Calculated properties

La2MnRu3 (R-3m)
functional: GGA-PBEsol
lowest optical phonon at the zone centre (negative if imaginary): 66.87 cm⁻¹

NbPSbW (Imm2)
functional: PET-OMat-S (machine-learned potential)
lowest optical phonon at the zone centre (negative if imaginary): 119.1 cm⁻¹

Br3HgLi (C2/m)
functional: r2SCAN+D3(BJ)
lowest optical phonon at the zone centre (negative if imaginary): 11.39 cm⁻¹

PbAg2Se2 (P-3m1)
functional: r²SCAN
lowest optical phonon at the zone centre (negative if imaginary): 42.48 cm⁻¹

Ta2Pd (I4/mcm)
functional: GGA-PBEsol
lowest optical phonon at the zone centre (negative if imaginary): 62.68 cm⁻¹
resistivity from phonons at 300 K (in the basal plane): 98.81 μΩ cm
resistivity from phonons at 300 K (along c): 52.04 μΩ cm
electron-phonon coupling constant λ: 0.828
electrons' mean free path at 300 K: 1.799 nm

Ge2HfNb (Imm2)
functional: PET-OMat-S (machine-learned potential)
lowest optical phonon at the zone centre (negative if imaginary): 74.36 cm⁻¹

NaBaSF (P4/nmm)
functional: r2SCAN+D3(BJ)-ATM
lowest optical phonon at the zone centre (negative if imaginary): 75.94 cm⁻¹
mean electronic relative permittivity: 3.456
long-wavelength refractive index (mean over directions): 1.859
birefringence (extraordinary less ordinary index): -0.065

GeNbTa (Fmmm), under uniaxial strain of +2% in the [001] direction
functional: r²SCAN
lowest optical phonon at the zone centre (negative if imaginary): 78.40 cm⁻¹